DFT results

vdW-DF-cx predicts that a thin film exposing the (001) face of IrSbAs (thickness t ≈ 9 Å (ordered-cell indices)) has a WF of 4.65 eV. HSE06 predicts that Se substituting for S (5-fold site) in Y3In3TiS8 (R-3m) (1 in 16) (remark: doubtful: it includes the strain energy of another functional's geometry) has a substitution energy E_sub of 0.22 eV.